crystal	symmetry	theory	Sommerfeld constant γ from r2SCAN [mJ/(mol K²)]
hexagonal Tm₅Pb₃Ge	P6₃/mcm	r2SCAN with the coupling to phonons	14.52
trigonal Ir₉Si₅	P-3m1	r2SCAN with the coupling to phonons	35.84
Cu5HgSn2Te4Se4	P2	r2SCAN with the coupling to phonons	15.67
Mg4In	I4/m	r2SCAN with the coupling to phonons	6.13